Computed values

1. monolayer HfS2 on Pt3Sn(111): r2SCAN+rVV10 with HSE06 band edges (remark: this method failed a lab check: a barrier's change between two contacts, against spectra) barrier height ΦBn 0.467 eV, barrier height ΦBp 1.586 eV